Calculated properties

Formula, Case, Functional, Remark, ⁷¹Ga quadrupolar coupling constant C_Q [MHz]
melt-quenched amorphous InGaZnO₄ (quench rate 3 K/ps), "Ga atom (bonded to 5 O at 1.92 to 2.01 Å), pristine structure from quench run 2", r2SCAN with semicore states, such values missed their lab check; a learned potential made the glass, 32.0
Ga₂O₃ in the amorphous state, "Ga atom (bonded to 4 O; 3.52 Å from the defect) at interstitial H (charge -1; as a hydroxyl; nearest metals Ga at 2.6 Å, Ga at 2.6 Å, Ga at 2.8 Å, Ga at 2.9 Å and Ga at 3.1 Å)", HSE06 on r2SCAN geometries, "such values missed their lab check; a learned potential made the glass; metals trap two of the electrons, and in HSE06 such forms are almost never as stable as charge +1; includes a lasting rearrangement of the glass", -8.8